Simulation summary

Crystal  System  Theory  Remark  log10 uptake rate on Ru(0001) minus log10 uptake rate on SiOCH at 250 °C  log10 uptake rate on Ru(0001) minus log10 uptake rate on SiOCH at 350 °C
uncovered Ru(0001) compared with a SiOCH surrogate, methylated amorphous SiO2 carrying 2.8 Si-bound CH3 and 1.4 OH per nm²  initial uptake of (2,4-dimethylpentadienyl)(ethylcyclopentadienyl)ruthenium after the inhibitor (dimethylamino)trimethylsilane (100 Pa; a layer with a one-molecule gap in each cell wherever it stays, which leaves SiOCH with none), precursor at 10 Pa  transition-state theory on optB88-vdW//r2SCAN+rVV10 (no better than guessing on published processes)  r2SCAN+rVV10 missed its lab check on sticking probabilities; first steps on ideal surfaces, not a film's selectivity; one patch of a glass that a learned potential made; the slab may have a lower form; this approach missed its lab check on selectivity; uptake on Ru(0001) may be too high; uptake on SiOCH may be too low  7.7  6.8